First-principles data

Q: What does DD-PBE0 on HSE06 geometries give for an Y-on-Al substitution neighboring a Ti-on-Al substitution in AlN (charge 0, spin 1/2, about Cs symmetry, nucleus: Al with 4 N at 1.87 to 1.90 Å, 3.17 Å from the atom with the most spin, mean of 2 alike)?
A: The aluminum-27 nuclear quadrupole coupling eQV_zz/h is 1.90 MHz and the net unpaired spin inside the atomic Voronoi polyhedron is 0.004 electrons.